Simulation summary

Cu3AsS4 in Pc, No. 7; r2SCAN+D4; density of states within about 0.4 eV of the Fermi level 0.593 states/eV per atom
NbPtS2TeSe in P1, No. 1, ordered, space group P1, 60% unlike pairs; LDA; density of states within about 0.4 eV of the Fermi level 0.494 states/eV per atom
MnIrZn4 in C2/m, No. 12; PBEsol; density of states within about 0.4 eV of the Fermi level 0.355 states/eV per atom; shear modulus (Hill average) 77.82 GPa; Young's modulus (Hill average) 199.6 GPa; largest spin moment on one atom 3.504 μB; Poisson's ratio (Hill average) 0.282; longitudinal speed of sound in a polycrystal 4.934 km/s
Magnéli phase W10O29, applied [001]–[010] shear of +1.2%; r2SCAN; density of states within about 0.4 eV of the Fermi level 0.111 states/eV per atom; shear stress 0.705 GPa
Zn2HgO3 in C2/m, No. 12; r2SCAN; density of states within about 0.4 eV of the Fermi level 0.145 states/eV per atom
Pt7Co4 in P-1, No. 2; LDA (remark: doubtful: the average over energy may be far from the value at the Fermi level itself, and can even change the other way); density of states within about 0.4 eV of the Fermi level 1.270 states/eV per atom
LaMn2GeSi in I4mm, No. 107, FM; r2SCAN; density of states within about 0.4 eV of the Fermi level 0.606 states/eV per atom; spin polarisation near the Fermi level -30.32 %; largest spin moment on one atom 2.354 μB
U2Cu4Sb5 in I4/mmm, No. 139; r2SCAN; density of states within about 0.4 eV of the Fermi level 0.665 states/eV per atom; spin polarisation near the Fermi level 56.07 %; largest spin moment on one atom 2.395 μB
MnRh7 in Fm-3m, No. 225; HSE06; density of states within about 0.4 eV of the Fermi level 0.754 states/eV per atom; spin polarisation near the Fermi level 0.19 %; largest spin moment on one atom 4.232 μB
In6PN2Sb3 in Cm, No. 8; HSE06; density of states within about 0.4 eV of the Fermi level 0.137 states/eV per atom
Nb2CoIrPt8 in P-4m2, No. 115; PBEsol (remark: doubtful: two programs disagree under PBEsol); density of states within about 0.4 eV of the Fermi level 0.772 states/eV per atom; largest spin moment on one atom 1.869 μB
La3Co2Sn7 in Cmmm, No. 65; GAM; density of states within about 0.4 eV of the Fermi level 0.665 states/eV per atom